When the neutral S vacancy (VS) in hexagonal NbWS2Se2 in P-6m2, hexagonal (24-atom cell, from the pure elements) is calculated with PBE+D3(BJ), the formation enthalpy is 2.94 eV.
We ran DFT (PBE) on a neutral Ge-on-Si antisite (site 1 of 2) in GeSi3O8 in Cmmm (48-atom cell, from the pure elements) and found that its formation enthalpy is 3.18 eV.
We ran r2SCAN+rVV10 on a neutral Se vacancy (site 1 of 3) in Bi4Se3Te3 in Cm (30-atom cell, from the pure elements) (remark: doubtful: it includes the strain energy of another functional's geometry) and found that its formation enthalpy is 2.35 eV.
We ran r2SCAN+D3(BJ) on a neutral Se-on-Mo antisite in MoSSe in P-3m1 (24-atom cell, from the pure elements) and found that its formation enthalpy is 6.00 eV.
When the neutral Se vacancy (VSe) in tetragonal YSe in I4/mmm, tetragonal (under -2% of biaxial strain in the (001) plane, 32-atom cell, Y-rich) is calculated with PET-MAD-S 1.6 (machine-learned potential), the formation enthalpy is -0.36 eV.
We ran DFT (PBE) on neutral antisite Sn on the S sublattice (SnS) in trigonal MgSn2SSe2 in P-3m1, trigonal (24-atom cell, from the pure elements) and found that its formation enthalpy is 2.21 eV.
When neutral antisite Pt on the Fe sublattice (PtFe) (site 2 of 2) in orthorhombic Fe2Pt3Ni3 in Pmm2, orthorhombic (32-atom cell, from the pure elements) is calculated with SevenNet-0 (machine-learned potential), the formation enthalpy is 0.51 eV.
We ran DFT (PBE) on a neutral interstitial O atom (O_i) in rhombohedral YSc2AlN4 in R3m, rhombohedral (32-atom cell, from the pure elements) (remark: doubtful: it includes the strain energy of another functional's geometry) and found that its formation enthalpy is 0.67 eV.